Simulation summary

BiMnNa (space group #129) by HSE06 -> magnetic moment per atom 0.00 μB/atom
Ni3Ir7 (space group #12), +1.5% equibiaxial strain in (001) by r²SCAN (remark: doubtful) -> magnetic moment per atom 0.46 μB/atom